Task: estimate the DFT (PBE) result for a 2D sheet of SnS2 (tin sulfide).
Answer: orientationally averaged effective hole mass (harmonic average) 0.457 m_e

Q: What does DFT (PBEsol) give for Na2TaNbO6 (sodium tantalum niobium oxide) in Fm-3m, No. 225 (+1% uniaxial strain along [110]) (remark: doubtful)?
A: The orientationally averaged effective hole mass (harmonic average) is 1.607 m_e.

Task: estimate the DFT (PBEsol) result for K3TaO8 in I-42m (-0.75% biaxial strain in the (001) plane) (remark: doubtful: two programs disagree under PBEsol).
Answer: orientationally averaged effective hole mass (harmonic average) 3.555 m_e

Q: What does optB88-vdW give for defect chalcopyrite Ga2ZnSe4 (+0.75% shear strain between [110] and [001])?
A: The orientationally averaged effective hole mass (harmonic average) is 0.275 m_e, the strain-induced change in total energy is 0.181 meV atom⁻¹ and the σ_shear is 0.288 GPa.

Task: estimate the DFT (PBEsol) result for fluorite-type MgF2 (-3% uniaxial strain along [110]) (remark: doubtful).
Answer: orientationally averaged effective hole mass (harmonic average) 1.957 m_e

Q: What does PBE+D3(BJ) give for a 2D sheet of HfSe2 (hafnium selenide)?
A: The orientationally averaged effective hole mass (harmonic average) is 0.175 m_e.

Task: estimate the DFT (PBEsol) result for SnGe3Si2N8 in Pm, No. 6 (+1.6% uniaxial strain along [100]) (remark: doubtful).
Answer: orientationally averaged effective hole mass (harmonic average) 1.682 m_e

Task: estimate the BLYP result for ScInN2 (scandium indium nitride) in P3m1, No. 156.
Answer: orientationally averaged effective hole mass (harmonic average) 0.508 m_e

Task: estimate the DFT (PBEsol) result for Si2GeO6 in C222, No. 21 (+1.6% biaxial strain in the (001) plane, other dimensions held) (remark: doubtful).
Answer: orientationally averaged effective hole mass (harmonic average) 2.857 m_e

Q: What does DFT (PBE) give for RbTcO4 in I41/a (at 3 GPa) (remark: doubtful)?
A: The orientationally averaged effective hole mass (harmonic average) is 5.597 m_e.

Q: What does DFT (PBEsol) give for K2MgZnH6 (potassium magnesium zinc hydride) in Fm-3m, No. 225 (remark: doubtful: the gap is so narrow that the bands may be inverted)?
A: The orientationally averaged effective hole mass (harmonic average) is 0.439 m_e.

Q: What does GLLB-SC give for BaSrTi2O6 (barium strontium titanium oxide) in P4/mmm, No. 123 (-1.5% biaxial strain in the (110) plane)?
A: The orientationally averaged effective hole mass (harmonic average) is 1.381 m_e.

Q: What does r2SCAN+rVV10 give for BaK2S2 (barium potassium sulfide) in P-3m1, No. 164 (-0.5% uniaxial strain along [11-20]) (remark: doubtful)?
A: The orientationally averaged effective hole mass (harmonic average) is 2.575 m_e.

Task: estimate the DFT (PBEsol) result for K3TaNb2O9 in P4/mmm (remark: doubtful).
Answer: orientationally averaged effective hole mass (harmonic average) 1.458 m_e

Task: estimate the PBE+D3(BJ) result for GaAl2P3 (gallium aluminum phosphide) in P3m1, No. 156 (on the lattice of InAl2P3).
Answer: orientationally averaged effective hole mass (harmonic average) 0.262 m_e

Q: What does GLLB-SC give for HfZrTi2O8 (hafnium zirconium titanium oxide) in Cm, No. 8 (+2.25% shear strain between [010] and [100]) (remark: doubtful)?
A: The orientationally averaged effective hole mass (harmonic average) is 5.698 m_e.